Task: estimate the r²SCAN result for W substituting for Hf in HfTiMoSi6 [P2] (1 in 4).
Answer: density of states within about 0.4 eV of the Fermi level 0.276 states/eV per atom